compound; space group; method; result
monoclinic Ga3 Mg4 Ni2; C2/m; r²SCAN; "average Mg Bader charge 1.51 e; average Ni Bader charge -1.56 e; average Ga Bader charge -0.97 e"
Ba2Ag3Se2S2; I4/mmm; r²SCAN+rVV10; "shear modulus μ 20.6 GPa; Young modulus 54.5 GPa; negative ratio of transverse to axial strain 0.32; ρ 6.15 g/cm3; bulk modulus −V(∂P/∂V) 48.2 GPa; universal elastic anisotropy index 1.7"
PuNi3-type ThFe3; -; r²SCAN; "volume scaling exponent of the magnetic moment 0.90; bulk modulus −V(∂P/∂V) 107 GPa"
YCr2MoO6; R3; r²SCAN+U; K0 185 GPa
NiIn(BO3)2; P-1; r²SCAN+U; "effective hole mass along a direction 9 degrees from the crystallographic b axis 1.3 m0; effective hole mass along a direction tilted 24° from the normal to the b–c plane 3.4 m0; effective mass of holes in a direction inclined at 13° to [10−1] 14 m0"
orthorhombic Fe1 Hf1 V1; Imma; r²SCAN; K0 134 GPa
rhombohedral Bi2 Ca1 O6 Pt1; R3; r²SCAN; "Bi 6s orbital occupancy per atom 1.8; centre of gravity of the occupied Bi 6s states with respect to the top of the valence band -9.29 eV; Bi 6p orbital occupancy per atom 1.4; centre of gravity of the occupied Bi 6p states with respect to the top of the valence band -4.02 eV; Pt 5d orbital occupancy per atom 7.6; centre of gravity of the occupied Pt 5d states with respect to the top of the valence band -3.81 eV"
hexagonal Fe1 Sb2 Sc3 Zr3; P-62m; r²SCAN; E_form -0.56 eV per atom
monoclinic Cl6 Cu1 K2 V1; C2; r²SCAN+U+rVV10; "effective hole mass along a direction tilted 8° from the normal to the b–c plane 3.7 m0; effective hole mass along a direction tilted 8° from the c axis 7.6 m0; effective hole mass parallel to b 8.6 m0"
orthorhombic Ag6 Al6 Y1; Immm; r²SCAN; "unscreened intraband plasma energy 5.19 eV; minimum unscreened plasma energy over polarizations 4.72 eV; lowest-energy plasmon 12.48 eV; −ε1/ε2 at 633 nm 0.13; opaque-surface solar absorptance α_sol 36 %; visible light transmission (VLT) through a 10 nm film 19 %"
monoclinic Ba1 In1 O5 Ta1; C2/c; r²SCAN; "conduction-band effective mass along b 0.40 m0; conduction-band effective mass at 14° from [101] 0.46 m0; conduction-band effective mass at 10° from [10−1] 0.71 m0"
hexagonal Ge1 Hf2 N1; P63/mmc; r²SCAN; "average Bader volume per Hf atom 13.3 Å3; average Bader volume per Ge atom 22.2 Å3; average Bader volume per N atom 12.0 Å3"